Calculated properties

r²SCAN on HSE06 geometries gives a carbon–silicon divacancy (VC–VSi) in 3C-SiC (3C host, spin-3/2 center in the +1 charge state, symmetry close to C_3v) (remark: a state with opposed spins is lower; not HSE06's ground state) a total net spin on carbon atoms of 2.83 electrons and a total net spin on silicon atoms of 0.17 electrons.